At the PBEsol+DMFT level, monoclinic MnFe₃PtNi₃ (Cm, #8) (remark: not the ground state) shows a largest lasting moment of a d shell in the paramagnet of 3.079 μB and a largest instantaneous moment of a d shell of 3.365 μB.
At the HSE06+D3(BJ) level, triclinic MgP₂H₁₀O₁₀ (P1̄, #2) shows a theoretical widest gap near the Fermi level of 7.137 eV and a theoretical gap between filled and empty levels of 7.137 eV.
At the HSE06 hybrid DFT level, neutral interstitial carbon in triclinic Ba₂AgCu (P1̄, #2) (cell size N_atoms = 32) shows a density of states within about 0.4 eV of the Fermi level of 0.589 states/eV per atom.
At the HSE06 hybrid DFT level, a neutral Ge vacancy in Zr3Ge2SiN8 (Imm2) (28-atom cell) (remark: doubtful: the cell, or its vacuum, may be too small for this result) shows a theoretical widest gap near the Fermi level of 2.306 eV and a theoretical gap between filled and empty levels of 2.306 eV.
At the MS1 level, tetragonal Cu₈Sb (I4/mmm, #139) (remark: doubtful: it includes the strain energy of another functional's geometry) shows a formation energy of 0.03 eV per atom.
According to DFT-LDA, a silicon substitutional on germanium (site 2 of 3) in monoclinic ScGe₂ (C2/c, #15) (site fraction 1/32) (remark: doubtful: it includes the strain energy of another functional's geometry) has a substitution energy of 0.11 eV.
At the DFT (PBEsol) level, the (112̄0) face of hexagonal Ta₄CN₃ (P6̄m2, #187) (t_film = 7.4 Å) shows a work function of 4.48 eV.
According to HSEsol, the (001) face of orthorhombic WAg (Cmme, #67) (t_film = 9.3 Å) has a work function of 4.64 eV.
According to BLYP, trigonal Cs₂CoS₂F (P3̄m1, #164) has a theoretical widest gap near the Fermi level of 0.835 eV and a theoretical gap between filled and empty levels of 0.835 eV.
According to HSE06 hybrid DFT, a germanium substitutional on nitrogen in cubic SiC₂N₄ (Pn3̄m, #224) (site fraction 1/16) (remark: doubtful) has a theoretical widest gap near the Fermi level of 1.299 eV.
At the PET-OMat-S (machine-learned potential) level, tetragonal ZrV₂Ga₄ (I4/mmm, #139) shows a formation energy of -0.39 eV per atom.
According to r2SCAN+rVV10, a thallium substitutional on aluminum in tetragonal LaGa₆Al (P4/mmm, #123) (site fraction 1/4) has a substitution energy of 1.12 eV.
According to DFT (PBEsol), Cs2RbKCd4Sb4 (C2/m) has a formation energy of -0.37 eV per atom.
At the PET-OMat-S (machine-learned potential) level, monoclinic Ag₃Pt₂Cu₃ (C2/m, #12) shows a volume of 15.1 Å³ per atom.
At the r2SCAN meta-GGA level, tetragonal YbNi₄As₂ (P4₂/mnm, #136) shows a formation energy of -0.61 eV per atom.
At the AM05 level, a neutral molybdenum-on-titanium antisite (12-fold site) in orthorhombic Ti₃WMo₂B₄ (Amm2, #38) (vs. pure elements, 30 atoms/cell) (remark: doubtful: it includes the strain energy of another functional's geometry) shows a formation energy of 0.51 eV.
According to DFT (PBEsol), the neutral hafnium vacancy in rhombohedral HfZrCS (R3m, #160) (vs. pure elements, 28 atoms/cell) has a formation energy of 5.39 eV.
According to HSE12s, tetragonal Ba₃TaSn₂O₉ (P4/mmm, #123) has a density of states within about 0.4 eV of the Fermi level of 0.067 states/eV per atom.
According to HSE06 hybrid DFT, the (010) face of monoclinic CaBiO₃ (P2₁/c, #14) (t_film = 12.0 Å) has a surface energy of 0.46 J/m².
At the DFT (PBEsol) level, orthorhombic Na₂LiNb₃Rh₃In₃ (Imm2, #44) (remark: doubtful) shows a hole mass (harmonic mean over directions) of 0.333 m_e.
According to HSE06 hybrid DFT, TiRhPtPd (P-1) has a volume of 14.4 Å³ per atom.
At the BEEF-vdW level, the neutral fluorine vacancy (site 3 of 6) in a sheet of ZnBi₂F₁₂ (cell size N_atoms = 30) (remark: doubtful) shows a net spin moment of the cell of 0.500 μB and a largest spin moment on one atom of 0.098 μB.
At the mBEEF level, cubic Pd₇Al (Fm3̄m, #225) shows a density of states within about 0.4 eV of the Fermi level of 1.102 states/eV per atom.
At the rev-vdW-DF2 level, rhombohedral Nb₂CSe₂ (R3̄m, #166) shows an elastic constant C33 of 52.96 GPa, an elastic constant C44 of 10.43 GPa and a Poisson's ratio (Hill average) of 0.258.
According to HSE06 hybrid DFT, a (10-10) film of Hf₃RhPd₂Al₃ (roughly 12 angstroms thick, using the ordered phase's crystallographic axes, outermost palladium atoms replaced by silver) has a work function of 3.88 eV.
According to MS2, neutral interstitial lithium in orthorhombic Li₃RhH₄ (Cmcm, #63) (vs. pure elements, 48 atoms/cell) (remark: doubtful: it includes the strain energy of another functional's geometry) has a formation energy of -0.18 eV.
At the r2SCAN meta-GGA level, the (112̄0) face of rhombohedral Mo₂GaC (R3m, #160) (t_film = 9.0 Å) shows a work function of 4.04 eV.
According to HSE06 hybrid DFT, tetragonal YFeGe (I4/mmm, #139) has a theoretical band gap of 0.00 eV.
At the r2SCAN+D4 level, the (10-11) surface of Ag3Cu2 (R-3m) (12.0 Å film) shows a work function of 4.21 eV.
According to SevenNet-0 (machine-learned potential), CaY2O4 (Cmcm) has a formation energy of -3.35 eV per atom.
According to HSE06 hybrid DFT, Fe substituting for Ru in CaMgRuH6 (F-43m) (1 in 4) has a substitution energy of 1.62 eV.
At the r2SCAN meta-GGA level, the (100) surface of NbRhPtCu (I-4m2) (3.9 Å film) shows a work function of 4.99 eV.